Relaxed structures from a DFT study of WF6 adsorbed on zinc-blende ZnS(110), with one H2S for each top Zn, a third of them split into SH and H

They can include metastable forms and reference structures, such as a clean host or a free molecule. Learned potentials proposed many of the starting structures, and made any amorphous part.

A slab (F6H12S36WZn30), relaxed in r2SCAN+rVV10 with the first 24 atoms held:
85
Lattice="11.3905 0 0 0 10.7391 0 0 0 31" pbc="T T F"
S 1.895 3.932 5.009
S 5.694 3.935 5.002
S 9.492 3.94 5
S 1.895 9.301 5.009
S 5.688 9.309 5
S 9.487 9.304 5.002
Zn 0.001 4.998 5.58
Zn 3.793 4.993 5.576
Zn 7.592 4.996 5.572
Zn 3.789 10.368 5.58
Zn 7.589 10.366 5.572
Zn 11.387 10.363 5.576
Zn 5.689 2.686 6.943
Zn 9.492 2.686 6.937
Zn 5.689 8.055 6.937
Zn 9.491 8.056 6.943
Zn 1.89 2.691 6.958
Zn 1.901 8.06 6.958
S 3.791 1.343 7.074
S 7.591 1.341 7.067
S 11.386 1.336 7.069
S -0.001 6.712 7.073
S 3.794 6.706 7.069
S 7.59 6.71 7.067
S 1.892 4.001 8.923
S 5.707 4.011 8.903
S 9.489 3.993 8.923
S 1.881 9.387 8.906
S 5.692 9.367 8.912
S 9.485 9.363 8.927
Zn 3.79 5.344 8.975
Zn 7.614 5.367 8.977
Zn 11.38 5.353 8.983
Zn 3.8 10.717 8.978
Zn 7.592 10.722 8.978
Zn 11.359 10.736 8.981
Zn 5.689 2.606 10.736
Zn 1.896 7.978 10.735
S 3.804 6.699 10.848
S 7.596 6.728 10.848
S 3.781 1.327 10.856
S 7.6 1.311 10.881
S 11.377 1.356 10.851
Zn 1.897 2.725 10.875
Zn 9.466 2.725 10.884
S 11.374 6.684 10.883
Zn 5.687 8.1 10.869
Zn 9.508 8.099 10.89
S 5.616 4.135 12.567
S 1.966 9.503 12.561
Zn 11.329 5.196 12.681
Zn 7.682 5.334 12.675
Zn 7.645 10.562 12.683
Zn 11.294 10.702 12.683
Zn 4.017 0.09 12.821
S 1.849 3.944 12.815
Zn 3.56 5.468 12.811
S 5.734 9.309 12.816
S 9.43 3.909 12.863
S 9.543 9.278 12.871
H 5.549 3.298 13.625
H 2.02 8.667 13.619
H 0.645 2.45 14.006
H 6.871 7.789 14.013
H 8.126 2.297 14.205
H 3.334 2.375 14.203
H 4.245 7.749 14.2
H 10.855 7.662 14.233
S 0.176 1.338 14.662
S 3.951 1.301 14.744
H 6.341 1.477 14.72
S 3.622 6.675 14.734
S 7.407 6.701 14.666
H 1.243 6.825 14.727
S 7.671 1.138 14.755
S 11.302 6.49 14.761
H 1.457 0.956 14.929
H 6.153 6.269 14.976
F 1.278 9.312 15.892
F 3.688 9.293 16.855
F 1.992 0.403 17.586
F 1.965 7.469 17.602
W 2.009 9.304 17.596
F 0.31 9.322 18.302
F 2.736 9.309 19.28

A slab (F6H12S36WZn30), relaxed in r2SCAN+rVV10 with the first 24 atoms held:
85
Lattice="11.3905 0 0 0 10.7391 0 0 0 31" pbc="T T F"
S 1.895 3.932 5.009
S 5.694 3.935 5.002
S 9.492 3.94 5
S 1.895 9.301 5.009
S 5.688 9.309 5
S 9.487 9.304 5.002
Zn 0.001 4.998 5.58
Zn 3.793 4.993 5.576
Zn 7.592 4.996 5.572
Zn 3.789 10.368 5.58
Zn 7.589 10.366 5.572
Zn 11.387 10.363 5.576
Zn 5.689 2.686 6.943
Zn 9.492 2.686 6.937
Zn 5.689 8.055 6.937
Zn 9.491 8.056 6.943
Zn 1.89 2.691 6.958
Zn 1.901 8.06 6.958
S 3.791 1.343 7.074
S 7.591 1.341 7.067
S 11.386 1.336 7.069
S -0.001 6.712 7.073
S 3.794 6.706 7.069
S 7.59 6.71 7.067
S 1.893 4.002 8.926
S 5.705 4.013 8.9
S 9.493 3.994 8.922
S 1.882 9.382 8.916
S 5.695 9.368 8.907
S 9.488 9.361 8.927
Zn 3.789 5.349 8.981
Zn 7.615 5.363 8.975
Zn 11.383 5.358 8.99
Zn 3.801 10.712 8.968
Zn 7.596 10.725 8.984
Zn 11.362 10.734 8.979
Zn 5.701 2.618 10.74
S 3.784 1.341 10.833
S 11.375 1.361 10.845
S 7.603 6.722 10.844
Zn 1.897 7.976 10.752
S 7.603 1.313 10.891
Zn 1.892 2.734 10.882
Zn 9.464 2.738 10.889
S 3.803 6.696 10.86
S 11.385 6.673 10.902
Zn 5.695 8.086 10.854
Zn 9.514 8.084 10.882
S 5.635 4.154 12.558
S 1.942 9.521 12.589
Zn 3.995 0.018 12.724
Zn 11.355 5.19 12.724
Zn 7.691 5.355 12.696
Zn 7.638 10.562 12.697
Zn 11.251 10.709 12.668
S 1.869 3.916 12.843
Zn 3.571 5.467 12.837
S 5.735 9.3 12.794
S 9.439 3.921 12.867
S 9.531 9.258 12.861
H 5.583 3.324 13.622
H 2.03 8.719 13.673
H 6.858 7.793 14.043
H 0.772 2.35 14.085
H 8.347 2.223 14.24
H 10.888 7.66 14.242
H 4.209 7.753 14.269
H 3.093 2.241 14.413
S 4.154 1.419 14.567
S 11.351 1.381 14.627
S 7.401 6.707 14.687
S 7.821 1.092 14.796
S 11.337 6.499 14.785
S 3.609 6.651 14.765
H 1.283 6.835 14.757
H 6.565 1.587 14.868
H 6.151 6.269 15.009
H 0.975 0.743 15.248
F 2.501 10.032 15.726
F 5.206 10.044 15.889
F 2.474 1.427 16.835
W 3.794 0.09 16.859
F 5.152 1.3 17.239
F 3.788 9.096 17.514
F 3.486 0.338 18.668

A slab (F6H12S36WZn30), relaxed in r2SCAN+rVV10 with the first 24 atoms held:
85
Lattice="11.3905 0 0 0 10.7391 0 0 0 31" pbc="T T F"
S 1.895 3.932 5.009
S 5.694 3.935 5.002
S 9.492 3.94 5
S 1.895 9.301 5.009
S 5.688 9.309 5
S 9.487 9.304 5.002
Zn 0.001 4.998 5.58
Zn 3.793 4.993 5.576
Zn 7.592 4.996 5.572
Zn 3.789 10.368 5.58
Zn 7.589 10.366 5.572
Zn 11.387 10.363 5.576
Zn 5.689 2.686 6.943
Zn 9.492 2.686 6.937
Zn 5.689 8.055 6.937
Zn 9.491 8.056 6.943
Zn 1.89 2.691 6.958
Zn 1.901 8.06 6.958
S 3.791 1.343 7.074
S 7.591 1.341 7.067
S 11.386 1.336 7.069
S -0.001 6.712 7.073
S 3.794 6.706 7.069
S 7.59 6.71 7.067
S 1.893 4.003 8.921
S 5.71 4.012 8.907
S 9.491 3.994 8.92
S 1.883 9.384 8.908
S 5.692 9.365 8.916
S 9.489 9.361 8.928
Zn 3.792 5.341 8.967
Zn 7.617 5.367 8.973
Zn 11.382 5.358 8.993
Zn 3.803 10.719 8.978
Zn 7.593 10.719 8.978
Zn 11.363 10.733 8.979
Zn 5.694 2.613 10.747
Zn 1.885 7.97 10.735
S 3.788 1.332 10.85
S 11.381 1.36 10.841
S 3.804 6.702 10.837
S 7.604 6.742 10.835
S 7.595 1.305 10.882
Zn 1.897 2.735 10.881
Zn 9.466 2.717 10.874
S 11.377 6.666 10.912
Zn 5.69 8.102 10.876
Zn 9.526 8.101 10.895
S 5.642 4.162 12.58
Zn 7.724 5.347 12.649
S 1.961 9.514 12.551
Zn 11.365 5.136 12.711
Zn 3.556 5.352 12.713
Zn 7.634 10.559 12.688
Zn 11.304 10.734 12.682
Zn 4.014 0.086 12.807
S 9.431 3.891 12.85
S 5.727 9.297 12.838
S 1.858 3.874 12.85
S 9.552 9.302 12.87
H 2.007 8.687 13.619
H 5.545 3.373 13.671
H 6.84 7.732 14.083
H 8.161 2.31 14.173
H 10.66 7.572 14.229
H 4.51 7.605 14.358
S 3.452 6.786 14.549
S 3.869 1.436 14.637
S 7.661 6.764 14.61
S 7.669 1.169 14.738
S 0.244 1.321 14.685
H 1.636 1.378 14.684
H 6.355 1.542 14.693
S 11.175 6.446 14.799
H 1.047 6.929 14.854
H 6.656 6.123 15.243
H 0.215 0.266 15.523
H 4.167 0.472 15.53
F 5.159 4.729 15.75
F 2.419 4.729 15.956
F 5.145 6.9 16.792
W 3.855 5.53 16.862
F 2.51 6.755 17.256
F 3.884 3.804 17.548
F 4.204 5.807 18.662

A slab (F6H12S36WZn30), relaxed in r2SCAN+rVV10 with the first 24 atoms held:
85
Lattice="11.3905 0 0 0 10.7391 0 0 0 31" pbc="T T F"
S 1.895 3.932 5.009
S 5.694 3.935 5.002
S 9.492 3.94 5
S 1.895 9.301 5.009
S 5.688 9.309 5
S 9.487 9.304 5.002
Zn 0.001 4.998 5.58
Zn 3.793 4.993 5.576
Zn 7.592 4.996 5.572
Zn 3.789 10.368 5.58
Zn 7.589 10.366 5.572
Zn 11.387 10.363 5.576
Zn 5.689 2.686 6.943
Zn 9.492 2.686 6.937
Zn 5.689 8.055 6.937
Zn 9.491 8.056 6.943
Zn 1.89 2.691 6.958
Zn 1.901 8.06 6.958
S 3.791 1.343 7.074
S 7.591 1.341 7.067
S 11.386 1.336 7.069
S -0.001 6.712 7.073
S 3.794 6.706 7.069
S 7.59 6.71 7.067
S 1.897 4.006 8.921
S 5.704 4.013 8.903
S 9.489 4.001 8.914
S 1.884 9.381 8.915
S 5.693 9.36 8.921
S 9.485 9.356 8.925
Zn 3.793 5.356 8.987
Zn 7.609 5.369 8.979
Zn 11.385 5.356 8.986
Zn 3.803 10.711 8.964
Zn 7.593 10.717 8.977
Zn 11.36 10.727 8.973
Zn 5.702 2.615 10.745
Zn 1.898 7.97 10.746
S 3.78 1.349 10.824
S 11.376 1.359 10.83
S 7.604 1.311 10.874
Zn 1.885 2.746 10.882
Zn 9.467 2.732 10.868
S 3.807 6.699 10.872
S 7.596 6.717 10.86
S 11.385 6.674 10.892
Zn 5.697 8.094 10.888
Zn 9.511 8.076 10.879
S 5.618 4.131 12.569
S 1.936 9.52 12.586
Zn 3.991 10.701 12.638
Zn 11.376 5.177 12.701
Zn 7.675 5.322 12.694
Zn 7.653 10.58 12.69
Zn 11.235 10.724 12.661
S 1.871 3.905 12.843
S 9.451 3.921 12.84
Zn 3.564 5.447 12.844
S 5.749 9.315 12.843
S 9.532 9.254 12.853
H 5.549 3.335 13.655
H 2.051 8.717 13.667
F 4.154 1.337 14.094
H 8.576 2.219 14.128
H 0.87 2.314 14.062
H 6.921 7.756 14.095
H 10.889 7.652 14.218
H 4.225 7.755 14.229
S 0.029 1.367 14.611
S 7.951 1.152 14.721
S 7.394 6.634 14.717
H 1.273 6.819 14.749
H 6.77 1.793 14.8
S 11.328 6.488 14.765
S 3.62 6.668 14.755
H 6.115 6.24 14.988
H 1.046 0.658 15.15
F 2.844 10.643 15.403
F 5.223 2.666 15.63
F 2.641 2.461 15.914
F 5.364 10.732 15.914
W 4.019 1.25 16.15
F 3.165 0.422 17.595
S 5.026 2.227 18.065
H 4.44 1.509 19.038

A slab (F6H12S36WZn30), relaxed in r2SCAN+rVV10 with the first 24 atoms held:
85
Lattice="11.3905 0 0 0 10.7391 0 0 0 31" pbc="T T F"
S 1.895 3.932 5.009
S 5.694 3.935 5.002
S 9.492 3.94 5
S 1.895 9.301 5.009
S 5.688 9.309 5
S 9.487 9.304 5.002
Zn 0.001 4.998 5.58
Zn 3.793 4.993 5.576
Zn 7.592 4.996 5.572
Zn 3.789 10.368 5.58
Zn 7.589 10.366 5.572
Zn 11.387 10.363 5.576
Zn 5.689 2.686 6.943
Zn 9.492 2.686 6.937
Zn 5.689 8.055 6.937
Zn 9.491 8.056 6.943
Zn 1.89 2.691 6.958
Zn 1.901 8.06 6.958
S 3.791 1.343 7.074
S 7.591 1.341 7.067
S 11.386 1.336 7.069
S -0.001 6.712 7.073
S 3.794 6.706 7.069
S 7.59 6.71 7.067
S 1.893 4.003 8.923
S 5.707 4.014 8.899
S 9.491 3.993 8.924
S 1.881 9.385 8.91
S 5.693 9.366 8.912
S 9.486 9.363 8.927
Zn 3.791 5.346 8.977
Zn 7.616 5.367 8.977
Zn 11.381 5.354 8.984
Zn 3.801 10.715 8.976
Zn 7.593 10.722 8.979
Zn 11.36 10.736 8.982
Zn 5.691 2.61 10.731
Zn 1.897 7.975 10.74
S 3.782 1.331 10.849
S 7.598 6.725 10.85
S 7.602 1.314 10.879
S 11.379 1.36 10.851
Zn 1.899 2.729 10.876
Zn 9.466 2.73 10.888
S 3.805 6.697 10.853
S 11.375 6.682 10.886
Zn 5.689 8.097 10.869
Zn 9.508 8.096 10.888
S 5.619 4.135 12.558
S 1.968 9.507 12.569
Zn 11.33 5.192 12.685
Zn 7.681 5.332 12.682
Zn 7.645 10.568 12.681
Zn 11.292 10.705 12.677
Zn 4.026 0.098 12.811
S 1.851 3.941 12.821
Zn 3.569 5.461 12.819
S 5.736 9.314 12.81
S 9.432 3.908 12.87
S 9.544 9.28 12.866
H 5.565 3.298 13.616
H 2.033 8.673 13.63
H 0.705 2.423 14.015
H 6.949 7.819 14.007
H 8.114 2.296 14.236
H 3.341 2.381 14.197
H 10.845 7.664 14.209
H 4.249 7.75 14.194
S 0.176 1.332 14.668
S 3.959 1.305 14.733
H 6.337 1.458 14.729
S 3.633 6.678 14.738
S 7.405 6.702 14.664
H 1.239 6.845 14.722
S 7.668 1.123 14.762
S 11.301 6.506 14.759
H 6.118 6.33 14.921
H 1.434 0.905 14.973
F 6.276 3.946 15.913
F 3.846 3.939 16.825
F 5.553 2.121 17.627
W 5.508 3.955 17.601
F 5.53 5.793 17.575
F 7.191 3.978 18.345
F 4.743 3.977 19.268

A slab (F6H12S36WZn30), relaxed in r2SCAN+rVV10 with the first 24 atoms held:
85
Lattice="11.3905 0 0 0 10.7391 0 0 0 31" pbc="T T F"
S 1.895 3.932 5.009
S 5.694 3.935 5.002
S 9.492 3.94 5
S 1.895 9.301 5.009
S 5.688 9.309 5
S 9.487 9.304 5.002
Zn 0.001 4.998 5.58
Zn 3.793 4.993 5.576
Zn 7.592 4.996 5.572
Zn 3.789 10.368 5.58
Zn 7.589 10.366 5.572
Zn 11.387 10.363 5.576
Zn 5.689 2.686 6.943
Zn 9.492 2.686 6.937
Zn 5.689 8.055 6.937
Zn 9.491 8.056 6.943
Zn 1.89 2.691 6.958
Zn 1.901 8.06 6.958
S 3.791 1.343 7.074
S 7.591 1.341 7.067
S 11.386 1.336 7.069
S -0.001 6.712 7.073
S 3.794 6.706 7.069
S 7.59 6.71 7.067
S 1.891 4.003 8.917
S 5.708 4.01 8.906
S 9.49 3.991 8.923
S 1.885 9.386 8.907
S 5.694 9.367 8.915
S 9.485 9.364 8.924
Zn 3.792 5.341 8.967
Zn 7.616 5.365 8.973
Zn 11.379 5.357 8.989
Zn 3.804 10.719 8.981
Zn 7.592 10.725 8.983
Zn 11.362 10.732 8.979
Zn 5.694 2.607 10.743
Zn 1.888 7.985 10.744
S 11.377 1.352 10.847
S 3.806 6.709 10.832
S 7.603 6.73 10.839
S 3.787 1.328 10.859
S 7.594 1.301 10.895
Zn 1.894 2.715 10.859
Zn 9.464 2.713 10.877
S 11.374 6.684 10.894
Zn 5.696 8.105 10.876
Zn 9.512 8.107 10.889
S 5.65 4.149 12.582
S 1.955 9.523 12.56
Zn 11.341 5.19 12.696
Zn 7.732 5.339 12.661
Zn 3.597 5.385 12.723
Zn 7.622 10.561 12.719
Zn 11.286 10.722 12.697
Zn 4.019 0.101 12.837
S 1.855 3.931 12.796
S 5.719 9.287 12.837
S 9.45 3.887 12.857
S 9.537 9.289 12.866
H 2.007 8.695 13.625
H 5.558 3.336 13.657
H 0.728 2.42 14.048
H 6.823 7.72 14.078
H 8.086 2.295 14.234
H 10.641 7.596 14.237
H 3.365 2.384 14.267
H 4.497 7.609 14.415
S 3.443 6.779 14.571
S 7.638 6.754 14.619
S 0.181 1.334 14.688
S 7.645 1.131 14.779
S 3.98 1.288 14.762
H 6.307 1.462 14.762
S 11.16 6.463 14.794
H 1.031 6.948 14.861
H 1.429 0.894 15.014
H 6.627 6.112 15.241
F 5.121 4.665 15.724
F 2.413 4.649 15.884
F 5.119 6.797 16.838
W 3.818 5.442 16.857
F 2.449 6.634 17.248
F 3.839 3.705 17.502
F 4.13 5.683 18.666

A slab (F6H12S36WZn30), relaxed in r2SCAN+rVV10 with the first 24 atoms held:
85
Lattice="11.3905 0 0 0 10.7391 0 0 0 31" pbc="T T F"
S 1.895 3.932 5.009
S 5.694 3.935 5.002
S 9.492 3.94 5
S 1.895 9.301 5.009
S 5.688 9.309 5
S 9.487 9.304 5.002
Zn 0.001 4.998 5.58
Zn 3.793 4.993 5.576
Zn 7.592 4.996 5.572
Zn 3.789 10.368 5.58
Zn 7.589 10.366 5.572
Zn 11.387 10.363 5.576
Zn 5.689 2.686 6.943
Zn 9.492 2.686 6.937
Zn 5.689 8.055 6.937
Zn 9.491 8.056 6.943
Zn 1.89 2.691 6.958
Zn 1.901 8.06 6.958
S 3.791 1.343 7.074
S 7.591 1.341 7.067
S 11.386 1.336 7.069
S -0.001 6.712 7.073
S 3.794 6.706 7.069
S 7.59 6.71 7.067
S 1.892 4.001 8.923
S 5.708 4.012 8.901
S 9.492 3.993 8.923
S 1.881 9.387 8.909
S 5.693 9.37 8.906
S 9.486 9.364 8.927
Zn 3.791 5.343 8.973
Zn 7.616 5.365 8.976
Zn 11.382 5.355 8.985
Zn 3.8 10.718 8.977
Zn 7.594 10.724 8.98
Zn 11.36 10.737 8.982
Zn 5.691 2.61 10.736
Zn 1.899 7.979 10.74
S 3.805 6.697 10.845
S 7.598 6.726 10.846
S 3.783 1.33 10.852
S 7.601 1.312 10.884
S 11.378 1.357 10.854
Zn 1.898 2.726 10.874
Zn 9.465 2.728 10.886
S 11.377 6.686 10.884
Zn 5.688 8.096 10.856
Zn 9.508 8.097 10.887
S 5.618 4.138 12.569
S 1.973 9.507 12.572
Zn 11.332 5.198 12.686
Zn 7.681 5.34 12.68
Zn 7.644 10.564 12.692
Zn 11.295 10.698 12.678
Zn 4.031 0.097 12.818
S 1.848 3.939 12.818
Zn 3.561 5.463 12.809
S 5.736 9.307 12.797
S 9.432 3.916 12.862
S 9.543 9.277 12.868
H 5.546 3.294 13.623
H 2.044 8.666 13.629
H 0.726 2.408 14.021
H 6.847 7.797 14.01
H 8.14 2.308 14.185
H 3.341 2.383 14.194
H 10.826 7.665 14.206
H 4.239 7.752 14.178
S 0.184 1.323 14.672
S 3.989 1.324 14.727
H 6.369 1.483 14.733
S 3.6 6.69 14.718
S 7.405 6.72 14.666
H 1.229 6.862 14.716
S 7.7 1.151 14.753
S 11.293 6.511 14.756
H 1.433 0.882 14.987
H 6.164 6.273 15.001
F 5.974 9.661 16.09
F 3.506 9.316 16.818
F 5.343 7.571 17.495
W 5.116 9.384 17.701
F 4.941 0.458 17.927
F 6.736 9.463 18.57
F 4.255 9.094 19.298

A slab (F6H12S36WZn30), relaxed in r2SCAN+rVV10 with the first 24 atoms held:
85
Lattice="11.3905 0 0 0 10.7391 0 0 0 31" pbc="T T F"
S 1.895 3.932 5.009
S 5.694 3.935 5.002
S 9.492 3.94 5
S 1.895 9.301 5.009
S 5.688 9.309 5
S 9.487 9.304 5.002
Zn 0.001 4.998 5.58
Zn 3.793 4.993 5.576
Zn 7.592 4.996 5.572
Zn 3.789 10.368 5.58
Zn 7.589 10.366 5.572
Zn 11.387 10.363 5.576
Zn 5.689 2.686 6.943
Zn 9.492 2.686 6.937
Zn 5.689 8.055 6.937
Zn 9.491 8.056 6.943
Zn 1.89 2.691 6.958
Zn 1.901 8.06 6.958
S 3.791 1.343 7.074
S 7.591 1.341 7.067
S 11.386 1.336 7.069
S -0.001 6.712 7.073
S 3.794 6.706 7.069
S 7.59 6.71 7.067
S 1.893 4.001 8.927
S 5.704 4.012 8.9
S 9.491 3.995 8.92
S 1.881 9.383 8.913
S 5.694 9.367 8.908
S 9.488 9.36 8.926
Zn 3.788 5.349 8.981
Zn 7.613 5.362 8.974
Zn 11.383 5.356 8.988
Zn 3.8 10.712 8.969
Zn 7.595 10.723 8.982
Zn 11.361 10.734 8.977
Zn 5.699 2.615 10.739
Zn 1.894 7.974 10.745
S 3.783 1.338 10.835
S 11.375 1.362 10.842
S 7.599 6.721 10.843
S 7.604 1.313 10.886
Zn 1.893 2.733 10.884
Zn 9.465 2.737 10.884
S 3.802 6.697 10.859
S 11.383 6.668 10.9
Zn 5.693 8.089 10.857
Zn 9.513 8.079 10.878
S 5.633 4.153 12.556
S 1.935 9.518 12.577
Zn 3.983 0.018 12.73
Zn 11.356 5.187 12.724
Zn 7.693 5.351 12.692
Zn 7.64 10.559 12.687
Zn 11.243 10.705 12.66
S 1.871 3.916 12.846
Zn 3.569 5.468 12.836
S 5.732 9.305 12.797
S 9.44 3.916 12.864
S 9.526 9.252 12.856
H 5.585 3.324 13.621
H 2.025 8.709 13.655
H 6.858 7.785 14.042
H 0.78 2.321 14.113
H 8.327 2.238 14.226
H 10.887 7.658 14.239
H 4.218 7.759 14.252
H 3.157 2.309 14.394
S 4.149 1.408 14.574
S 11.32 1.372 14.624
S 7.411 6.703 14.683
S 7.806 1.105 14.78
H 6.536 1.576 14.808
S 11.332 6.496 14.782
S 3.614 6.663 14.758
H 1.278 6.831 14.76
H 6.166 6.257 15.012
H 0.903 0.7 15.271
F 2.503 9.983 15.662
F 4.918 9.925 15.936
F 2.436 1.609 16.806
W 3.623 0.152 16.889
F 4.787 1.514 17.36
F 2.261 10.327 18.016
F 4.541 10.047 18.261

A slab (F6H12S36WZn30), relaxed in r2SCAN+rVV10 with the first 24 atoms held:
85
Lattice="11.3905 0 0 0 10.7391 0 0 0 31" pbc="T T F"
S 1.895 3.932 5.009
S 5.694 3.935 5.002
S 9.492 3.94 5
S 1.895 9.301 5.009
S 5.688 9.309 5
S 9.487 9.304 5.002
Zn 0.001 4.998 5.58
Zn 3.793 4.993 5.576
Zn 7.592 4.996 5.572
Zn 3.789 10.368 5.58
Zn 7.589 10.366 5.572
Zn 11.387 10.363 5.576
Zn 5.689 2.686 6.943
Zn 9.492 2.686 6.937
Zn 5.689 8.055 6.937
Zn 9.491 8.056 6.943
Zn 1.89 2.691 6.958
Zn 1.901 8.06 6.958
S 3.791 1.343 7.074
S 7.591 1.341 7.067
S 11.386 1.336 7.069
S -0.001 6.712 7.073
S 3.794 6.706 7.069
S 7.59 6.71 7.067
S 1.88 3.993 8.93
S 5.702 4.013 8.904
S 9.495 3.989 8.92
S 1.891 9.387 8.916
S 5.692 9.371 8.896
S 9.491 9.366 8.93
Zn 3.776 5.333 8.969
Zn 7.619 5.357 8.972
Zn 11.376 5.364 8.994
Zn 3.805 10.728 8.984
Zn 7.596 10.724 8.968
Zn 11.368 10.735 8.98
Zn 1.895 7.978 10.748
Zn 5.702 2.65 10.772
S 7.614 6.721 10.834
Zn 5.668 8.024 10.792
S 7.601 1.336 10.859
S 3.795 1.352 10.865
S 11.389 1.353 10.852
Zn 1.896 2.743 10.902
Zn 9.49 2.738 10.893
S 3.779 6.661 10.855
S 11.374 6.687 10.902
Zn 9.509 8.102 10.898
Zn 7.552 10.461 12.492
S 5.667 4.181 12.594
S 1.909 9.512 12.593
Zn 3.994 0.006 12.729
Zn 11.356 5.182 12.71
Zn 7.741 5.358 12.695
S 5.677 9.228 12.726
Zn 11.22 10.735 12.696
S 1.877 3.916 12.864
S 9.463 3.898 12.866
Zn 3.573 5.467 12.871
S 9.471 9.311 12.881
H 2.059 8.652 13.632
H 5.798 3.383 13.672
F 6.752 1.13 14.085
H 0.735 2.379 14.09
H 6.768 7.713 14.051
H 10.852 7.679 14.194
H 4.28 7.753 14.237
H 3.803 2.357 14.368
S 7.584 6.787 14.649
S 11.339 1.403 14.66
S 3.559 6.732 14.745
H 1.263 6.883 14.695
S 3.878 1.083 14.8
S 11.321 6.533 14.751
H 1.018 0.808 15.23
H 6.551 6.149 15.236
H 9.374 3.899 15.566
F 5.998 2.78 15.666
F 5.612 9.946 15.722
F 7.843 10.696 15.817
W 6.264 0.939 15.95
S 9.246 4.498 16.765
H 8.457 3.517 17.23
F 7.33 1.671 17.292
F 5.092 0.888 17.375
